Crystal & Case & Theory & net Bader charge of the carbon atom in the ground state [e] \\
\hline
O(2×2)/Ru(0001) surface with hcp-site O at 1/4 ML coverage & C atom (bonded to 3 H and C) of intact adsorbed MeCHO, 0.99 nm⁻² coverage & r²SCAN on r²SCAN+rVV10 geometries & -0.03 \\